With HSE06 ΔSCF, we obtain for an In atom (bonded to 5 O at 2.09 to 2.33 Å; 3.8 Å from the defect's centre; 4.1 Å into the amorphous InGaZn4O7 from the interface) at a Zn vacancy with added H (charge +2; spin moment 1 μB; 2.5 Å into the amorphous InGaZn4O7 from the interface) in a stack of amorphous HfO₂/amorphous InGaZn₄O₇ heterostructure (remark: atoms' shifts narrowly missed their lab check; one small model of the interface; the mean of any spin-split line; includes a wider rearrangement of the stack; atoms move off their sites; the passivant doesn't stay bonded at the defect) a ΔEB(In 3d) relative to the same atom in the defect-free system of -0.16 eV.
With LC-ωPBE-D3(BJ)/SMD//B3LYP-D4, we obtain for the aqueous reaction H2O + H16Ge10 (SMILES [GeH2]1[GeH]2[GeH2][GeH]3[GeH2][GeH]1[GeH2][GeH]([GeH2]2)[GeH2]3) → H18Ge10O (SMILES [OH][GeH]1[GeH2][GeH]2[GeH2][GeH]([GeH3])[GeH2][GeH]([GeH2]1)[GeH2]2) (1 M in pure H2O, no dissociation, no explicit solvent waters) (remark: checked against only a few measurements) a Gibbs free energy of reaction at 25 °C of 56.1 kJ mol⁻¹.
With RPBE//rev-vdW-DF2, we obtain for H adatom on Al/Rh-terminated RhAl(110) with 5.9 Al(CH₃) per nm² preadsorbed (simulation cell of 1.01 nm² in the surface plane) (remark: the same calculation in rev-vdW-DF2 missed its lab check on clean surfaces) a ΔEf (vs. H₂(g)) of 0.12 eV and a change in adsorption energy relative to the clean surface (positive = weaker binding) of 0.49 eV.
With RPBE, we obtain for Ag at the Σ7 symmetric tilt GB with (321) boundary plane and [1̄11] rotation axis in fcc Rh (solute coverage of one atom per 0.81 nm²) (remark: the same calculation in r2SCAN missed its lab check) a min E_seg vs. substitutional solute in bulk Rh (E_seg < 0: segregation favored) of -0.29 eV.
Calculations on the gas-phase ligand exchange TiHCpCl2 + BH3 → TiH2CpCl + BH2Cl with collision-limit rate theory on CCSD(T)//ωB97X-D3(BJ) (remark: not checked against measurements; no saddle was found, and the real rate may be far lower; the pair may be trapped as a complex) yield an upper bound on log10 k_HPL at 100 °C (k in cm³/molecule/s) of -22.2, an upper bound on log10 k_HPL at 200 °C (k in cm³/molecule/s) of -19.2, an upper bound on log10 k_HPL at 300 °C (k in cm³/molecule/s) of -17.3 and an upper bound on log10 k_HPL at 400 °C (k in cm³/molecule/s) of -15.9.
With transition-state theory on r2SCAN+rVV10, we obtain for the ligand transfer F* + SiHCl(CH3)2 → Cl* + SiHF(CH3)2, which hands Cl to a top Ga atom (originally bonded to 3 N and 3 F) on GaN(0001) with three F for every four top Ga atoms (lateral cell area of 1.40 nm²) (remark: this method missed its lab check on barriers; a barrierless path may exist; a higher saddle may lie on the way; the polar slab has an unscreened field; the products lie above the transition state) a log10 of the rate coefficient in s⁻¹ for crossing the activation barrier from the adsorbed state, 150 °C of 6.8, a log10 of the rate coefficient in s⁻¹ for crossing the activation barrier from the adsorbed state, 250 °C of 7.8 and a log10 of the rate coefficient in s⁻¹ for crossing the activation barrier from the adsorbed state, 350 °C of 8.5.
With r2SCAN+rVV10, we obtain for Pca2₁ Hf₀.₅Zr₀.₅O₂ with 3.12% Be on cation sites, compensated by vacancies on 1.56% of O sites (epitaxial constraint: polar phase (111), biaxial strain 0%, orientation of lowest energy for this phase, 1 SQS, Zr₁₆Hf₁₅BeO₆₃) (remark: not checked against measurements) a smallest of the three pseudocubic lattice parameters of 5.045 Å, a bpc (apc ≤ bpc ≤ cpc) of 5.076 Å and a pseudocubic long-axis length of 5.246 Å.
With binary-encounter-Bethe (BEB) theory on G0W0 levels//ωB97X-D3(BJ), we obtain for gaseous Ge(iPr)Cl3 (name: trichloro(isopropyl)germane) (remark: not checked against measurements) a 12 eV total electron ionisation (EI) cross-section of 0.178 Å², a 15 eV total electron ionisation (EI) cross-section of 2.56 Å², a 20 eV total electron ionisation (EI) cross-section of 7.82 Å², a 30 eV total electron ionisation (EI) cross-section of 15.1 Å², a 50 eV total electron ionisation (EI) cross-section of 20.8 Å² and a 70 eV total electron ionisation (EI) cross-section of 21.8 Å².